Simulation summary

With HSE, we obtain for the (110) facet of Ru4CoAl5 in No. 123 (8.3 Å film) a theoretical electronic band gap of 0.00 eV. Calculations on a 2D sheet of Bi5SbS4Te5 in No. 8 (1 layer) with HISS+SOC yield a theoretical electronic band gap of 0.74 eV. Calculations on the (100) facet of RbKS in No. 62 (12.2 Å film) with N12-SX yield a theoretical electronic band gap of 2.09 eV. With HSE, we obtain for teepleite (Na2H4BO4Cl) a theoretical electronic band gap of 6.61 eV. With HSE, we obtain for the (10-10) facet of Zr2Co3Al in No. 194 (4.4 Å film) a theoretical electronic band gap of 0.00 eV. Calculations on Zr2RuGa3 in No. 194 with vdW-DF3-opt2 yield a theoretical electronic band gap of 0.00 eV. With LDA, we obtain for a film with its surfaces parallel to the (10-10) planes of ScZr2Zn6 (about 13 Å thick ({11-20} on the underlying hexagonal axes), with In for the outermost Zn) a theoretical electronic band gap of 0.00 eV. Calculations on GaSiSn2Bi2 in Pm with LDA yield a theoretical electronic band gap of 0.00 eV. With HSE, we obtain for the (111) facet of Ti6In2N in No. 225 (9.5 Å film) a theoretical electronic band gap of 0.00 eV. Calculations on the (110) facet of V2Sn in No. 139 (6.9 Å film) with r²SCAN yield a theoretical electronic band gap of 0.00 eV. With vdW-DF-cx, we obtain for BaCaLaN2 in No. 10 a theoretical electronic band gap of 0.00 eV. Calculations on the (010) surface of BeHgS2 in Pmn21 (15.3 Å film) with HSE yield a theoretical electronic band gap of 2.14 eV.